Crystal & Symmetry & Method & Result \\
\hline
tantalum zirconium germanide (Ta2ZrGe6) & C222 & HSE & average volume per atom 16.5 Å³/atom \\
Ag2CdThTe4 & P2/m & GGA-PBEsol & G_Hill 15.20 GPa; Young's modulus (Voigt–Reuss–Hill average) 41.64 GPa; Hill-averaged Poisson ratio 0.370; longitudinal wave speed c_L in a polycrystal 3.036 km s⁻¹; polycrystalline transverse sound velocity 1.380 km s⁻¹; Θ_D (elastic) 152.8 K \\